Calculated properties

Co2SrO6 (No. 162) by DFT-r2SCAN → net magnetic moment 0.44 μB/atom
MnOF2 (No. 140) by r2SCAN+U → net magnetic moment 0.75 μB/atom
Os3PrB2 (No. 191) by DFT-PBE (remark: 4f moments left out) → net magnetic moment 0.00 μB/atom
NaRhSnO4 (Imma) by DFT-r2SCAN → net magnetic moment 0.00 μB/atom
IrNi2CoFe4 (No. 123) by DFT-r2SCAN → net magnetic moment 2.03 μB/atom
TiO(OH)2·H2O (No. 8) by r2SCAN+rVV10 → net magnetic moment 0.00 μB/atom
Ti2SBr2 (C2/m) by DFT-r2SCAN → net magnetic moment 0.00 μB/atom
Os3As4Te2 (P21/c) by r2SCAN+rVV10 → net magnetic moment 0.00 μB/atom
TiCrO4 (No. 65) by r2SCAN+rVV10 → net magnetic moment 0.33 μB/atom
Ru3TiZr2As3 (No. 38) by DFT-r2SCAN → net magnetic moment 0.00 μB/atom
BaSrBeP2 (C2/m) by DFT-r2SCAN → net magnetic moment 0.00 μB/atom
Ni5ThH6 (No. 156) by DFT-r2SCAN → net magnetic moment 0.00 μB/atom
Cd2V2O7 (P-31m) by r2SCAN+U → net magnetic moment 0.00 μB/atom
PbICl (No. 62) by DFT-r2SCAN → net magnetic moment 0.00 μB/atom
Pd2HoGe (No. 62) by DFT-PBE (remark: 4f moments left out) → net magnetic moment 0.00 μB/atom
AlLi3Rb2S4 (No. 21) by DFT-PBE → net magnetic moment 0.00 μB/atom
Ni2Hg2OF6 (No. 227) by r2SCAN+U → net magnetic moment 0.00 μB/atom
GaInS3 (No. 160) by DFT-r2SCAN → net magnetic moment 0.00 μB/atom
CuLi2 (No. 72) by r2SCAN+rVV10 → net magnetic moment 0.00 μB/atom
VRuO5 (No. 85) by r2SCAN+U → net magnetic moment 0.00 μB/atom
NaNpO5C (No. 31) by DFT-r2SCAN (remark: the magnetic order is undecided) → net magnetic moment 0.25 μB/atom
Al3ZrLa2 (No. 194) by DFT-r2SCAN → net magnetic moment 0.00 μB/atom
Y3GdO6 (No. 2) by DFT-PBE → net magnetic moment 0.00 μB/atom
OsMg2H6 (No. 225) by DFT-r2SCAN → net magnetic moment 0.00 μB/atom